Computed values

Cu substituting for Co at the coincidence interface of Si-terminated CoSi₂(111) with Ru(0001), one impurity atom per 0.86 nm², near-coincidence match of 7:13 surface cells, in-plane rotation 5.2°, misfit accommodated by straining the ruthenium 2% and 2%
functional: r²SCAN
remark: not checked against measurements; an idealized interface, with no sites tried inside the Ru; the conductor would break within itself first
free surface segregation energy, substitutional bulk CoSi₂ reference, solute at the Ru fracture surface, negative for binding: 0.94 eV